Zn2HgCdMg2Te6 in No. 3 by r2SCANh (remark: doubtful: it includes the strain energy of another functional's geometry) => energy of mixing from MgCdZnTe3 and MgHgZnTe3 in the P2 structure -0.144 meV/atom